Ge on Zr's site next to Si on Zr's site in monoclinic ZrO2 (space group P21/c) (in its lowest form at each charge) was studied in HSE06 (remark: the supercell may bias an open shell's anisotropy; not checked against measurements), where its hydrostatic strain-induced shift in formation energy for charge state q = +1 at ΔV/V = -1.5%, with E_F at the valence band maximum equals -57 meV, its hydrostatic strain-induced shift in formation energy for charge state q = +1 at ΔV/V = +1.5%, with E_F at the valence band maximum equals 25 meV, its strain-induced shift in formation energy under +2% in-plane biaxial strain on (001), q = +1, E_F = E_VBM equals 171 meV, its ΔE_f (q = +1, E_F = E_VBM) at -1% strain under uniaxial stress along [100] equals -34 meV and its ΔE_f (q = +1, E_F = E_VBM) at +1% strain under uniaxial stress along [100] equals 20 meV. A vanadium-on-Si substitution in zincblende silicon carbide (most stable configuration of each charge state) was studied in HSE06 (remark: not checked against measurements), where its hydrostatic strain-induced shift in formation energy for charge state q = -1 at ΔV/V = -1.5%, with E_F at the valence band maximum equals 138 meV, its hydrostatic strain-induced shift in formation energy for charge state q = -1 at ΔV/V = +1.5%, with E_F at the valence band maximum equals -136 meV, its E_f(ε) − E_f(0) for charge state q = -1 with E_F at the VBM, biaxial strain ε = +2% in the (001) plane, most favorable orientation equals -411 meV, its formation enthalpy change of the defect in charge state -1 with uniaxial loading along [110] to -1% strain, preferred orientation, Fermi energy at the valence-band edge equals -9 meV and its formation enthalpy change of the defect in charge state -1 with uniaxial loading along [110] to +1% strain, preferred orientation, Fermi energy at the valence-band edge equals -108 meV. V_{O}-Ti_{Mg} in periclase (magnesium oxide) (most stable configuration of each charge state) was studied in HSE06 (remark: the supercell may bias an open shell's anisotropy; not checked against measurements), where its ΔE^f (q = 0, hydrostatic, ΔV/V_0 = -1.5%) equals 68 meV, its ΔE^f (q = 0, hydrostatic, ΔV/V_0 = +1.5%) equals -70 meV, its E_f(ε) − E_f(0) for charge state q = 0, biaxial strain ε = -2% in the (001) plane, most favorable orientation equals 103 meV, its E_f(ε) − E_f(0) for charge state q = 0, biaxial strain ε = +2% in the (001) plane, most favorable orientation equals -157 meV, its strain-induced shift in formation energy for the lowest-energy defect orientation, uniaxial stress along [110], -1% strain, q = 0 equals 25 meV and its strain-induced shift in formation energy for the lowest-energy defect orientation, uniaxial stress along [110], +1% strain, q = 0 equals -38 meV.